We ran r2SCAN meta-GGA on SrIr2Al2 (space group P4/nmm) and found that its absorption cross section per unit volume of a small sphere in water from 400 to 700 nm is 15 μm²/μm³ and its absorption cross section per unit volume of a small sphere in water from 700 to 1350 nm is 5.8 μm²/μm³.
When ZrTaIr2 (space group Pmma) is calculated with r2SCAN meta-GGA, the formation energy from the elements is -0.74 eV atom⁻¹.
When Mg6Rh5Ag (space group Cmmm) is calculated with r2SCAN meta-GGA, the bulk modulus B0 is 117 GPa.
When Na2Sr3Br8 (space group C2/m) is calculated with HSE06 hybrid DFT, the calculated smallest direct band-gap energy Eg,dir is 5.54 eV, the calculated Eg (with SOC) is 5.43 eV and the calculated direct band gap with SOC is 5.43 eV.
When NbCoRu (space group P6_3/mmc) is calculated with r2SCAN meta-GGA, the absolute value of eQV_zz/h at the cobalt nucleus is 64.7 MHz and the highest zero-field quadrupole resonance frequency of the Co nuclei is 13.9 MHz.
When Pd5Al (space group Pnma) is calculated with r2SCAN meta-GGA, the formation energy from the elements is -0.46 eV atom⁻¹.
We ran r2SCAN meta-GGA on Ca2PdGe (space group Amm2) and found that its plasma frequency is 3.49 eV, its square root of the mean-square Fermi velocity is 4.60 ×10⁵ m/s, its ρλ is 20.5 ×10⁻¹⁶ Ω m², its minimum plasma energy ħω_p is 2.03 eV, its largest principal plasma frequency is 5.11 eV and its resistivity × MFP along the best axis is 10.5 ×10⁻¹⁶ Ω m².
When Ca4Au9Al13 (space group P-6m2) is calculated with r2SCAN meta-GGA, the closest Au–Al contact distance is 2.49 Å and the closest Ca–Au contact distance is 3.17 Å.
We ran r2SCAN meta-GGA on Ti2RuRh (space group P4/mmm) and found that its closest Ti–Rh contact distance is 2.66 Å and its closest Ti–Ru contact distance is 2.66 Å.
When Ac2Ni2Br (space group R-3m) is calculated with r2SCAN+rVV10, the EFG tensor eigenvalue Vzz for Br is 4.01 ×10²¹ V/m², the Br quadrupolar asymmetry parameter ηQ is 0.00, the absolute value of eQV_zz/h at the bromine nucleus is 29.9 MHz and the highest zero-field quadrupole resonance frequency of the Br nuclei is 15.0 MHz.
We ran r2SCAN meta-GGA on BaMg3Cu (space group Pm-3m) and found that its EFG tensor eigenvalue Vzz for Ba is 0.00 ×10²¹ V/m², its EFG tensor eigenvalue Vzz for Mg is -2.88 ×10²¹ V/m², its Mg quadrupolar asymmetry parameter ηQ is 0.00, its absolute value of eQV_zz/h at the magnesium nucleus is 13.9 MHz, its highest zero-field quadrupole resonance frequency of the Mg nuclei is 4.16 MHz and its EFG tensor eigenvalue Vzz for Cu is 0.00 ×10²¹ V/m².
We ran r2SCAN meta-GGA on Ta2Ni3Pd4 (space group C2/m) and found that its Bader volume averaged over Ta sites is 12.9 Å3, its Bader volume averaged over Ni sites is 12.0 Å3 and its Bader volume averaged over Pd sites is 15.7 Å3.
We ran r2SCAN meta-GGA on Cu6Au5Ge (space group Immm) and found that its plasma frequency is 6.17 eV, its square root of the mean-square Fermi velocity is 8.78 ×10⁵ m/s, its ρλ is 12.0 ×10⁻¹⁶ Ω m², its minimum plasma energy ħω_p is 5.39 eV, its largest principal plasma frequency is 6.65 eV and its resistivity × MFP along the best axis is 10.2 ×10⁻¹⁶ Ω m².
When V2CuZn (space group Pmma) is calculated with r2SCAN meta-GGA, the single-crystal elastic constant C11 is 215 GPa, the single-crystal elastic constant C12 is 171 GPa, the single-crystal elastic constant C13 is 117 GPa, the single-crystal elastic constant C22 is 240 GPa, the single-crystal elastic constant C23 is 75.4 GPa and the single-crystal elastic constant C33 is 277 GPa.
When La2Mg6Si3 (space group P-62m) is calculated with r2SCAN meta-GGA, the absorption cross section per unit volume of a small sphere in water from 400 to 700 nm is 12 μm²/μm³ and the absorption cross section per unit volume of a small sphere in water from 700 to 1350 nm is 3.1 μm²/μm³.
We ran r2SCAN meta-GGA on Sc2Au17 (space group R-3m) and found that its EFG tensor eigenvalue Vzz for Sc is 1.27 ×10²¹ V/m², its Sc quadrupolar asymmetry parameter ηQ is 0.00, its absolute value of eQV_zz/h at the scandium nucleus is 6.76 MHz and its highest zero-field quadrupole resonance frequency of the Sc nuclei is 1.45 MHz.
When CuCo3Sn2S8 (space group Imm2) is calculated with r2SCAN meta-GGA, the per-atom electron population of the occupied Cu(3d) states is 9.7, the copper 3d band centre (filled states only, Fermi level at zero) is -2.27 eV, the per-atom electron population of the occupied Co(3d) states is 7.6, the cobalt 3d band centre (filled states only, Fermi level at zero) is -2.11 eV, the per-atom electron population of the occupied Sn(5s) states is 1.2 and the tin 5s band centre (filled states only, Fermi level at zero) is -8.68 eV.
When PaOI (space group C2/m) is calculated with r2SCAN+rVV10, the net magnetic moment μ is 0.33 μB per atom.
We ran r2SCAN meta-GGA on Sc2Zn16In (space group R3m) and found that its per-atom electron population of the occupied Sc(3d) states is 2.4, its scandium 3d band centre (filled states only, Fermi level at zero) is -1.70 eV, its per-atom electron population of the occupied Zn(3d) states is 10, its zinc 3d band centre (filled states only, Fermi level at zero) is -7.99 eV, its per-atom electron population of the occupied In(5s) states is 1.6 and its indium 5s band centre (filled states only, Fermi level at zero) is -6.44 eV.
We ran r2SCAN meta-GGA on LaRh3Zn2 (space group P6/mmm) and found that its resistivity × MFP, worst axis is 20.0 ×10⁻¹⁶ Ω m².
When SrCu3Zn2 (space group Cmcm) is calculated with r2SCAN meta-GGA, the shear modulus G is 27.6 GPa, the modulus of elasticity in tension is 73.5 GPa, the lateral contraction ratio ν is 0.33, the crystal density is 6.52 g/cm^3, the bulk modulus (K) is 71.3 GPa and the elastic anisotropy (universal index) is 0.42.
Experiment gives Ag2Te (P21/c) a band gap of 0.06 eV (bulk). We ran r2SCAN meta-GGA on Ag2Te (space group Pmmn) and found that its calculated bandgap energy is 0.00 eV.
When SmRh2Si2 (space group I4/mmm) is calculated with r2SCAN meta-GGA, the plasma frequency is 4.32 eV, the square root of the mean-square Fermi velocity is 5.12 ×10⁵ m/s, the ρλ is 15.3 ×10⁻¹⁶ Ω m², the minimum plasma energy ħω_p is 3.74 eV, the largest principal plasma frequency is 5.29 eV and the resistivity × MFP along the best axis is 11.1 ×10⁻¹⁶ Ω m².
We ran r2SCAN+rVV10 on KCu2AsBr6 (space group R-3) and found that its E above hull is 86 meV/atom, its cohesive energy per atom is 2.77 eV atom⁻¹ and its crystal density is 4.05 g/cm^3.